| compound | space group | case | functional | remark | specific surface energy [J/m^2] | experimental value |
|---|---|---|---|---|---|---|
| B11 TiAg(100) surface | P4/nmm, #129 | film thickness 7.3 Å | EAM (force field) | - | 1.30 | - |
| C49 hafnium disilicide(110) surface | Cmcm, #63 | film thickness 7.1 Å | GGA-PBE | - | 1.88 | - |
| Cu<sub>2</sub>Al<sub>3</sub>(10-10) surface | P-3m1, #164 | film thickness 10.8 Å | GGA-PBEsol | doubtful: it includes the strain energy of another functional's geometry | 1.63 | - |
| In3GaP2As2 | Cm | (010) surface, 10.4 Å film | PET-OMat-S (machine-learned potential) | - | 0.52 | - |
| Hf2CSi | Pmn21 | (100) surface, 9.6 Å film | RPBE | doubtful: it includes the strain energy of another functional's geometry | 1.67 | - |
| beta-silicon nitride(0001) surface | P6<sub>3</sub>/m, #176 | film thickness 7.3 Å | GGA-PBE | - | 2.65 | Si3N4 (phase not stated): mean surface energy 1.8 J/m² (clean powder) |
| IrPtSi<sub>2</sub>(010) surface | P2<sub>1</sub>/m, #11 | film thickness 5.3 Å | PW91 | - | 1.91 | - |
| ordered Ga<sub>0.5</sub>Al<sub>0.5</sub>Sb(11-20) surface | R3m, #160 | film thickness 4.3 Å | GGA-PBE | doubtful: it includes the strain energy of another functional's geometry | 0.40 | - |
| TaNb<sub>2</sub>(001) surface | Fmmm, #69 | film thickness 21.1 Å | PET-OMat-S (machine-learned potential) | - | 1.92 | - |
| rock-salt HfC | Fm-3m | (001) surface, 6.9 Å film | GGA-PBEsol | doubtful: it includes the strain energy of another functional's geometry | 1.99 | HfC (phase not stated): mean surface energy 1.825 J/m² (1773 K, multiphase equilibrium) |
| fcc gold(110) surface | - | film thickness 13.2 Å | MACE-MPA-0 (machine-learned potential) | - | 0.91 | Au (fcc, Fm-3m): mean surface energy 1.4 J/m² |
| WTiO4 | I-4m2 | (100) surface, 7.8 Å film | GGA-PBEsol | - | 1.01 | - |
| Mg<sub>5</sub>ZnO<sub>6</sub>(100) surface | C2/m, #12 | film thickness 12.8 Å | GGA-PBE | - | 0.87 | - |
| Mo<sub>3</sub>TlSe<sub>3</sub>(0001) surface | P6<sub>3</sub>/m, #176 | film thickness 4.5 Å | GGA-PBEsol | - | 1.02 | - |
| ordered Hf<sub>0.5</sub>Ti<sub>0.5</sub>O<sub>2</sub>(100) surface | Pmn2<sub>1</sub>, #31 | film thickness 3.9 Å | GGA-PBEsol | doubtful: it includes the strain energy of another functional's geometry | 0.49 | - |
| C40 TaSi2 | P6222 | (0001) surface, 10.9 Å film | PET-OMat-S (machine-learned potential) | - | 1.96 | - |